Within LAK, Zn$_{2}$Mg$_{2}$S$_{3}$Se (P1, no. 1) (P1 ordered phase, 50% dissimilar pairs) (remark: doubtful: it includes the strain energy of another functional's geometry) is found to have a configurational energy relative to the ordered Cm structure containing 58% unlike pairs of 11.58 meV/atom.
Within MACE-MPA-0 (machine-learned potential), ordered In$_{0.5}$Ga$_{0.5}$Sb (Cm, no. 8) is found to have a configurational energy relative to the ordered Cm structure containing 58% unlike pairs of 9.130 meV/atom.